According to HSEsol, the (010) surface of MgZnSe2 [Pmc21] (14.2 Å film) has an ionization energy of 6.51 eV.

According to mTASK, the (010) surface of LiC2HO2 [P-1] (9.4 Å film) has an ionization energy of 6.49 eV.

According to TASK, a (110) slab of β-ZnMoO4 (film thickness 10.8 Å) has an ionization energy of 8.39 eV.

At the r2SCAN level, a (11-20) slab of MgCuP [P63mc] (film thickness 9.9 Å) (remark: doubtful: the cells may differ in a second way, such as a distortion that only some of them made, so their differences needn't come from the stated change) shows an ionization energy of 4.06 eV.

At the r²SCAN+rVV10 level, a (110) slab of Sr3PbTe4 [P4/mmm] (film thickness 9.8 Å) shows an ionization energy of 4.65 eV.

At the HISS+SOC level, a (11-20) slab of ordered CdS0.75Te0.25 [R3m] (film thickness 4.2 Å) shows an ionization energy of 6.61 eV.

According to HSE06, a (010) slab of LiFeAl2O6 [C2/m] (film thickness 16.8 Å) (remark: not the ground state) has an ionization energy of 7.39 eV.

At the WC level, a (100) slab of tetragonal CsAgCl2 (film thickness 5.0 Å) shows an ionization energy of 5.71 eV.